| Crystal | Symmetry | Method | Result |
|---|---|---|---|
| monoclinic CsAgSrBr₄ | P2₁/m | r2SCAN+rVV10 | field gradient Vzz (Sr) -4.40 ×10²¹ V/m²; field gradient's asymmetry (Sr) 0.72; quadrupole coupling size (Sr) 32.5 MHz; highest NQR line (Sr) 5.17 MHz |
| orthorhombic AcZr₂F₁₁ | Ibam | DFT-r2SCAN | field gradient Vzz (Ac) 11.8 ×10²¹ V/m²; field gradient's asymmetry (Ac) 0.70; field gradient Vzz (Zr) -6.41 ×10²¹ V/m²; field gradient's asymmetry (Zr) 0.72; quadrupole coupling size (Zr) 27.3 MHz; highest NQR line (Zr) 7.55 MHz |
| monoclinic Ca₂Zn₂Ga | C2/m | DFT-r2SCAN | field gradient Vzz (Ga) 5.50 ×10²¹ V/m²; field gradient's asymmetry (Ga) 0.10; quadrupole coupling size (Ga) 22.7 MHz; highest NQR line (Ga) 11.4 MHz |
| tetragonal Hf₁₂Al₃Sn | P4/mmm | DFT-r2SCAN | field gradient Vzz (Sn) -0.32 ×10²¹ V/m²; field gradient's asymmetry (Sn) 0.00 |